DFT results

1. HfSiO4 in I41/amd, Sn on Hf's site, charge -1, spin 1/2, about D2d symmetry, nucleus: Sn with 8 O at 2.20 to 2.40 Å, part of the defect and with the most spin: HSE06 hybrid DFT (remark: this charge is never the stable one; the isotropic part lacks core polarization) principal ¹¹⁹Sn hyperfine value (smallest in size) -32784 MHz, principal ¹¹⁹Sn hyperfine value (middle in size) -32784 MHz, principal ¹¹⁹Sn hyperfine value (largest in size) -32805 MHz
2. rutile tin dioxide in P4_2/mnm, No. 136, In_Sn–In_Sn complex, charge 0, spin 1, about Cs symmetry, nucleus: Sn with 6 O at 2.01 to 2.18 Å, 3.96 Å from the atom with the most spin: HSE06 hybrid DFT (remark: the isotropic part lacks core polarization) principal ¹¹⁹Sn hyperfine value (smallest in size) 48.0 MHz, principal ¹¹⁹Sn hyperfine value (middle in size) 50.3 MHz, principal ¹¹⁹Sn hyperfine value (largest in size) 55.7 MHz
3. monoclinic HfO2 in P21/c, Lu on Hf's site next to Sn on Hf's site, charge 0, spin 1/2, about C1 symmetry, nucleus: Sn with 6 O at 2.00 to 2.13 Å, part of the defect, 2.68 Å from the atom with the most spin: HSE06 hybrid DFT (remark: the isotropic part lacks core polarization) principal ¹¹⁹Sn hyperfine value (smallest in size) 102 MHz, principal ¹¹⁹Sn hyperfine value (middle in size) 105 MHz, principal ¹¹⁹Sn hyperfine value (largest in size) 124 MHz